MgCu2-type CeAl$_2$
functional: AM05
site-resolved spin magnetic moment of Ce: 0.63 μ_B
lab value: ordered moment 0.53 μB (for Ce)